Calculated properties

Task: estimate the r2SCAN+rVV10 result for (Li, Y)-codoped w-ZnO with Li on 4.17% and Y on 4.17% of cation sites (stress-free, one quasi-random Zn44Li2Y2O48 cell, uniform polarization reversal through the layered hexagonal structure) (remark: this method missed its lab check; real films switch at far lower fields).
Answer: intrinsic coercive field from the path's steepest slope (forward) 14.2 MV/cm and intrinsic coercive field from the path's steepest slope (backward) 14.5 MV/cm

Q: What does DFT-PBEsol give for Ga-doped polar orthorhombic Hf0.5Zr0.5O2 (Pca2₁) with Ga on 12.5% of cation sites and charge-compensating vacancies on 3.12% of O sites ((111) film at 0% biaxial strain, one quasi-random Hf14Zr14Ga4O62 cell, uniform polarization reversal with oxygen crossing the cation planes, through Pbcm) (remark: the same calculation in r2SCAN+rVV10 missed its lab check; includes an atom's hop to another site; real films switch at far lower fields)?
A: The intrinsic coercive field from the path's steepest slope (forward) is 15.4 MV/cm and the intrinsic coercive field from the path's steepest slope (backward) is 12.9 MV/cm.

Task: estimate the DFT-r2SCAN result for wurtzite-type AlN containing O at 6.25% of anion sites and charge-balancing cation vacancies at 2.08% of cation sites ((0001) film at -3% biaxial strain, Al47N45O3 cell, uniform polarization reversal through the layered hexagonal structure) (remark: the same calculation in r2SCAN+rVV10 missed its lab check; real films switch at far lower fields).
Answer: intrinsic coercive field from the path's steepest slope (forward) 52.1 MV/cm and intrinsic coercive field from the path's steepest slope (backward) 52.1 MV/cm

Q: What does r2SCAN+rVV10 give for La/V co-substituted Pca2₁ HfO2 (La on 3.12% of cation sites, V on 3.12% of cation sites) (stress-free, one quasi-random Hf30LaVO64 cell, uniform polarization reversal with oxygen crossing the cation planes, through Pbcm) (remark: this method missed its lab check; real films switch at far lower fields)?
A: The intrinsic coercive field from the path's steepest slope (forward) is 16.3 MV/cm and the intrinsic coercive field from the path's steepest slope (backward) is 15.0 MV/cm.

Task: estimate the DFT-r2SCAN result for Y- and Cl-doped o-ZrO2 (Pca2₁), Y on 6.25% of cation sites and Cl on 3.12% of anion sites (stress-free, one quasi-random Zr30Y2O62Cl2 cell, uniform polarization reversal with oxygen crossing the cation planes, through Pbcm) (remark: the same calculation in r2SCAN+rVV10 missed its lab check; real films switch at far lower fields).
Answer: intrinsic coercive field from the path's steepest slope (forward) 12.8 MV/cm and intrinsic coercive field from the path's steepest slope (backward) 12.5 MV/cm

Task: estimate the DFT (LDA) result for wurtzite GaN with In on 8.33% of the cation sites ((0001) film at +1% biaxial strain, one quasi-random Ga44In4N48 cell, uniform polarization reversal through the layered hexagonal structure) (remark: the same calculation in r2SCAN+rVV10 missed its lab check; real films switch at far lower fields).
Answer: intrinsic coercive field from the path's steepest slope (forward) 42.0 MV/cm and intrinsic coercive field from the path's steepest slope (backward) 42.1 MV/cm

Q: What does DFT-r2SCAN give for polar orthorhombic (Pca21) HfO2 with La on 3.12% of the cation sites, Y on 3.12% of the cation sites and compensating vacancies on 1.56% of the O sites (stress-free, one quasi-random Hf30LaYO63 cell, uniform polarization reversal through the tetragonal structure) (remark: the same calculation in r2SCAN+rVV10 missed its lab check; the tetragonal structure is distorted; real films switch at far lower fields)?
A: The intrinsic coercive field from the path's steepest slope (forward) is 16.4 MV/cm and the intrinsic coercive field from the path's steepest slope (backward) is 12.8 MV/cm.

Q: What does DFT (LDA) give for Y- and F-doped o-Hf0.5Zr0.5O2 (Pca2₁), Y on 3.12% of cation sites and F on 1.56% of anion sites (stress-free, one quasi-random Zr16Hf15YO63F cell, uniform polarization reversal with oxygen crossing the cation planes, through Pbcm) (remark: the same calculation in r2SCAN+rVV10 missed its lab check; real films switch at far lower fields)?
A: The intrinsic coercive field from the path's steepest slope (forward) is 16.1 MV/cm and the intrinsic coercive field from the path's steepest slope (backward) is 16.1 MV/cm.

Task: estimate the DFT-PBEsol result for the polar orthorhombic Pca21 phase of HfO2 in which yttrium replaces 6.25% of the cations, filling consecutive cation planes normal to c one at a time, and 1.56% of the oxygen atoms are removed for charge balance (stress-free, Hf30Y2O63 cell, uniform polarization reversal with the polar and spacer layers swapping roles) (remark: the same calculation in r2SCAN+rVV10 missed its lab check; another path to the same state is lower; real films switch at far lower fields).
Answer: intrinsic coercive field from the path's steepest slope (forward) 16.4 MV/cm and intrinsic coercive field from the path's steepest slope (backward) 15.2 MV/cm

Q: What does DFT-PBEsol give for Sc/W co-substituted Pca2₁ Hf0.5Zr0.5O2 (Sc on 12.5% of cation sites, W on 6.25% of cation sites) (stress-free, one quasi-random Hf13Zr13Sc4W2O64 cell, uniform polarization reversal with oxygen crossing the cation planes, through Pbcm) (remark: the same calculation in r2SCAN+rVV10 missed its lab check; real films switch at far lower fields)?
A: The intrinsic coercive field from the path's steepest slope (forward) is 17.2 MV/cm and the intrinsic coercive field from the path's steepest slope (backward) is 16.8 MV/cm.

Q: What does DFT-PBEsol give for (Li, Nb)-codoped w-GaN with Li on 4.17% and Nb on 4.17% of cation sites (stress-free, one quasi-random Ga44Li2Nb2N48 cell, uniform polarization reversal through the layered hexagonal structure) (remark: the same calculation in r2SCAN+rVV10 missed its lab check; real films switch at far lower fields)?
A: The intrinsic coercive field from the path's steepest slope (forward) is 31.6 MV/cm and the intrinsic coercive field from the path's steepest slope (backward) is 29.7 MV/cm.

Task: estimate the DFT (LDA) result for wurtzite AlN with In on 4.17% of the cation sites and Lu on 4.17% of the cation sites (stress-free, one quasi-random Al44In2Lu2N48 cell, uniform polarization reversal through the layered hexagonal structure) (remark: the same calculation in r2SCAN+rVV10 missed its lab check; real films switch at far lower fields).
Answer: intrinsic coercive field from the path's steepest slope (forward) 27.1 MV/cm and intrinsic coercive field from the path's steepest slope (backward) 27.1 MV/cm

Q: What does r2SCAN+rVV10 give for wurtzite GaN with Be on 25% of the cation sites and Ge on 25% of the cation sites (stress-free, one quasi-random Ga24Be12Ge12N48 cell, uniform polarization reversal through the layered hexagonal structure) (remark: this method missed its lab check; real films switch at far lower fields)?
A: The intrinsic coercive field from the path's steepest slope (forward) is 38.8 MV/cm and the intrinsic coercive field from the path's steepest slope (backward) is 39.5 MV/cm.

Q: What does DFT (LDA) give for (Mg, Si)-codoped w-AlN with Mg on 8.33% and Si on 8.33% of cation sites ((0001) film at +3% biaxial strain, one quasi-random Al40Mg4Si4N48 cell, uniform polarization reversal through the layered hexagonal structure) (remark: the same calculation in r2SCAN+rVV10 missed its lab check; real films switch at far lower fields)?
A: The intrinsic coercive field from the path's steepest slope (forward) is 21.2 MV/cm and the intrinsic coercive field from the path's steepest slope (backward) is 21.1 MV/cm.

Task: estimate the DFT-PBEsol result for polar orthorhombic (Pca21) Hf0.25Zr0.75O2 with Gd on 6.25% of the cation sites and compensating vacancies on 1.56% of the O sites (stress-free, one quasi-random Zr23Hf7Gd2O63 cell, uniform polarization reversal with oxygen crossing the cation planes, through Pbcm) (remark: the same calculation in r2SCAN+rVV10 missed its lab check; real films switch at far lower fields).
Answer: intrinsic coercive field from the path's steepest slope (forward) 16.4 MV/cm and intrinsic coercive field from the path's steepest slope (backward) 15.7 MV/cm

Task: estimate the DFT-PBEsol result for polar orthorhombic (Pca21) Hf0.5Zr0.5O2 with Ti on 12.5% of the cation sites ((111) film at -2% biaxial strain, one quasi-random Hf14Zr14Ti4O64 cell, uniform polarization reversal with the polar and spacer layers swapping roles) (remark: the same calculation in r2SCAN+rVV10 missed its lab check; real films switch at far lower fields).
Answer: intrinsic coercive field from the path's steepest slope (forward) 9.4 MV/cm and intrinsic coercive field from the path's steepest slope (backward) 13.1 MV/cm

Task: estimate the DFT-PBEsol result for Sr-doped polar orthorhombic HfO2 (Pca2₁) with Sr on 6.25% of cation sites and charge-compensating vacancies on 3.12% of O sites ((111) film at +2% biaxial strain, one quasi-random Hf30Sr2O62 cell, uniform polarization reversal with the polar and spacer layers swapping roles) (remark: the same calculation in r2SCAN+rVV10 missed its lab check; the polar phase is strongly distorted; real films switch at far lower fields).
Answer: intrinsic coercive field from the path's steepest slope (forward) 6.5 MV/cm and intrinsic coercive field from the path's steepest slope (backward) 6.5 MV/cm

Q: What does DFT-PBEsol give for HfO2:Ce (Pca2₁, Ce on 12.5% of cation sites) ((001) film at 0% biaxial strain, one quasi-random Hf28Ce4O64 cell, uniform polarization reversal through the tetragonal structure) (remark: the same calculation in r2SCAN+rVV10 missed its lab check; real films switch at far lower fields)?
A: The intrinsic coercive field from the path's steepest slope (forward) is 13.3 MV/cm and the intrinsic coercive field from the path's steepest slope (backward) is 12.8 MV/cm.

Task: estimate the DFT-r2SCAN result for ZrO2 in the polar orthorhombic Pca2_1 phase ((011) film at +2% biaxial strain, uniform polarization reversal with oxygen crossing the cation planes, through Pbcm) (remark: the same calculation in r2SCAN+rVV10 missed its lab check; real films switch at far lower fields).
Answer: intrinsic coercive field from the path's steepest slope (forward) 13.8 MV/cm and intrinsic coercive field from the path's steepest slope (backward) 13.8 MV/cm

Q: What does DFT (LDA) give for (Mg, W)-codoped w-GaN with Mg on 6.25% and W on 2.08% of cation sites (stress-free, one quasi-random Ga44Mg3WN48 cell, uniform polarization reversal through the layered hexagonal structure) (remark: the same calculation in r2SCAN+rVV10 missed its lab check; real films switch at far lower fields)?
A: The intrinsic coercive field from the path's steepest slope (forward) is 35.7 MV/cm and the intrinsic coercive field from the path's steepest slope (backward) is 37.0 MV/cm.

Q: What does r2SCAN+rVV10 give for tin-doped wurtzite ZnO (4.17% of the cation sites) with 4.17% compensating cation vacancies (stress-free, one quasi-random Zn44Sn2O48 cell, uniform polarization reversal through the layered hexagonal structure) (remark: this method missed its lab check; real films switch at far lower fields)?
A: The intrinsic coercive field from the path's steepest slope (forward) is 9.3 MV/cm and the intrinsic coercive field from the path's steepest slope (backward) is 9.8 MV/cm.

Task: estimate the DFT-r2SCAN result for polar orthorhombic (Pca21) Hf0.75Zr0.25O2 with Si on 6.25% of the cation sites (stress-free, one quasi-random Hf23Zr7Si2O64 cell, uniform polarization reversal with the polar and spacer layers swapping roles) (remark: the same calculation in r2SCAN+rVV10 missed its lab check; real films switch at far lower fields).
Answer: intrinsic coercive field from the path's steepest slope (forward) 7.4 MV/cm and intrinsic coercive field from the path's steepest slope (backward) 11.4 MV/cm

Task: estimate the DFT (LDA) result for wurtzite GaN with 25% Nd on the cation sublattice (stress-free, one quasi-random Ga36Nd12N48 cell, uniform polarization reversal through the layered hexagonal structure) (remark: the same calculation in r2SCAN+rVV10 missed its lab check; real films switch at far lower fields).
Answer: intrinsic coercive field from the path's steepest slope (forward) 29.4 MV/cm and intrinsic coercive field from the path's steepest slope (backward) 28.0 MV/cm

Task: estimate the DFT-PBEsol result for (Be, Hf)-codoped w-GaN with Be on 8.33% and Hf on 8.33% of cation sites (stress-free, one quasi-random Ga40Be4Hf4N48 cell, uniform polarization reversal through the layered hexagonal structure) (remark: the same calculation in r2SCAN+rVV10 missed its lab check; real films switch at far lower fields).
Answer: intrinsic coercive field from the path's steepest slope (forward) 28.2 MV/cm and intrinsic coercive field from the path's steepest slope (backward) 28.7 MV/cm

Task: estimate the DFT-r2SCAN result for Ga-doped polar orthorhombic ZrO2 (Pca2₁) with Ga on 6.25% of cation sites and charge-compensating vacancies on 1.56% of O sites ((111) film at +2% biaxial strain, one quasi-random Zr30Ga2O63 cell, uniform polarization reversal with oxygen crossing the cation planes, through Pbcm) (remark: the same calculation in r2SCAN+rVV10 missed its lab check; real films switch at far lower fields).
Answer: intrinsic coercive field from the path's steepest slope (forward) 14.0 MV/cm and intrinsic coercive field from the path's steepest slope (backward) 14.4 MV/cm

Task: estimate the DFT (LDA) result for wurtzite GaN with Mg on 16.7% of the cation sites and Ge on 16.7% of the cation sites (stress-free, one quasi-random Ga32Mg8Ge8N48 cell, uniform polarization reversal through the layered hexagonal structure) (remark: the same calculation in r2SCAN+rVV10 missed its lab check; real films switch at far lower fields).
Answer: intrinsic coercive field from the path's steepest slope (forward) 39.3 MV/cm and intrinsic coercive field from the path's steepest slope (backward) 39.5 MV/cm

Task: estimate the r2SCAN+rVV10 result for (Mg, Hf)-codoped w-AlN with Mg on 8.33% and Hf on 8.33% of cation sites ((0001) film at -1% biaxial strain, one quasi-random Al40Mg4Hf4N48 cell, uniform polarization reversal through the layered hexagonal structure) (remark: this method missed its lab check; real films switch at far lower fields).
Answer: intrinsic coercive field from the path's steepest slope (forward) 33.9 MV/cm and intrinsic coercive field from the path's steepest slope (backward) 32.9 MV/cm

Q: What does DFT (LDA) give for wurtzite AlN with 33.3% Y on the cation sublattice ((0001) film at -1% biaxial strain, one quasi-random Al32Y16N48 cell, uniform polarization reversal through the layered hexagonal structure) (remark: the same calculation in r2SCAN+rVV10 missed its lab check; real films switch at far lower fields)?
A: The intrinsic coercive field from the path's steepest slope (forward) is 32.3 MV/cm and the intrinsic coercive field from the path's steepest slope (backward) is 32.7 MV/cm.

Q: What does DFT-PBEsol give for Al-doped polar orthorhombic Hf0.75Zr0.25O2 (Pca2₁) with Al on 6.25% of cation sites and charge-compensating vacancies on 1.56% of O sites (stress-free, one quasi-random Hf23Zr7Al2O63 cell, uniform polarization reversal with oxygen crossing the cation planes, through Pbcm) (remark: the same calculation in r2SCAN+rVV10 missed its lab check; real films switch at far lower fields)?
A: The intrinsic coercive field from the path's steepest slope (forward) is 18.1 MV/cm and the intrinsic coercive field from the path's steepest slope (backward) is 16.2 MV/cm.

Task: estimate the DFT-r2SCAN result for (Na, In)-codoped w-ZnO with Na on 25% and In on 25% of cation sites (stress-free, one quasi-random Zn24Na12In12O48 cell, uniform polarization reversal through the layered hexagonal structure) (remark: the same calculation in r2SCAN+rVV10 missed its lab check; real films switch at far lower fields).
Answer: intrinsic coercive field from the path's steepest slope (forward) 4.0 MV/cm and intrinsic coercive field from the path's steepest slope (backward) 5.5 MV/cm

Q: What does r2SCAN+rVV10 give for (Zn, Zr)-codoped w-AlN with Zn on 8.33% and Zr on 8.33% of cation sites ((0001) film at -3% biaxial strain, one quasi-random Al40Zn4Zr4N48 cell, uniform polarization reversal through the layered hexagonal structure) (remark: this method missed its lab check; real films switch at far lower fields)?
A: The intrinsic coercive field from the path's steepest slope (forward) is 47.4 MV/cm and the intrinsic coercive field from the path's steepest slope (backward) is 47.0 MV/cm.

Task: estimate the r2SCAN+rVV10 result for Gd-doped polar orthorhombic HfO2 (Pca2₁) with Gd on 6.25% of cation sites and charge-compensating vacancies on 1.56% of O sites ((111) film at -1% biaxial strain, one quasi-random Hf30Gd2O63 cell, uniform polarization reversal with oxygen crossing the cation planes, through Pbcm) (remark: this method missed its lab check; real films switch at far lower fields).
Answer: intrinsic coercive field from the path's steepest slope (forward) 17.9 MV/cm and intrinsic coercive field from the path's steepest slope (backward) 17.4 MV/cm